First-principles data

When monoclinic Gd3NbO7 (gadolinium niobium oxide) [Pc] is calculated with DFT-r2SCAN, the occupation n_5d per Gd atom is 1.2, the gadolinium 5d band centre (filled states only, valence band top at zero) is -2.59 eV, the occupation n_4f per Gd atom is 7.1, the gadolinium 4f band centre (filled states only, valence band top at zero) is -2.34 eV, the occupation n_4d per Nb atom is 2.5 and the niobium 4d band centre (filled states only, valence band top at zero) is -3.93 eV. We ran DFT-r2SCAN on tetragonal CaMgAu2Ga intermetallic [I-4m2] and found that its dNN(Au–Ga) is 2.67 Å, its dNN(Mg–Au) is 2.67 Å and its dNN(Ca–Au) is 3.24 Å. We ran DFT-r2SCAN on tetragonal LaIn2Ge (lanthanum indium germanide) [P4mm] and found that its ρλ figure of merit along the worst transport axis is 52.5 ×10⁻¹⁶ Ω m². We ran DFT-r2SCAN on monoclinic Ca4Rh3C5 (calcium rhodium carbide) [C2/m] and found that its formation energy per atom is -0.29 eV atom⁻¹. We ran DFT-r2SCAN on orthorhombic Ni5PtZn6 intermetallic [Cmmm] and found that its calculated fundamental gap including spin–orbit effects is 0.00 eV. When orthorhombic Mg6Ni5Rh intermetallic [Cmmm] is calculated with DFT-r2SCAN, the Bader partial charge averaged over Mg sites is 1.56 e, the Bader partial charge averaged over Ni sites is -1.46 e and the Bader partial charge averaged over Rh sites is -2.07 e. When RbLuPo2 [R-3m] is calculated with r²SCAN+rVV10, the electric field gradient (EFG) Vzz at rubidium nuclei is -3.31 ×10²¹ V/m², the (Vxx − Vyy)/Vzz at the Rb site is 0.00, the Rb NQCC (absolute value) is 10.7 MHz, the Rb NQR frequency ν_NQR (highest line) is 5.34 MHz, the electric field gradient (EFG) Vzz at lutetium nuclei is -0.31 ×10²¹ V/m² and the (Vxx − Vyy)/Vzz at the Lu site is 0.00. When Ca6TeS4 [Cmcm] is calculated with r²SCAN+rVV10, the atomic volume is 25.3 Å³/atom.